Computed values

According to SOGGA, Ba2Pt6AlP (R-3m, rhombohedral) has a density of states within about 0.4 eV of the Fermi level of 0.386 states/eV per atom.